Simulation summary

Crystal  Space group  Case  Method  Energy relative to the unstrained cell [meV/atom]  Mean in-plane stress, positive in tension [GPa]
TaWN2  Pmm2  +3% biaxial strain in the (100) plane  PET-OMat-S (machine-learned potential)  40.46  19.47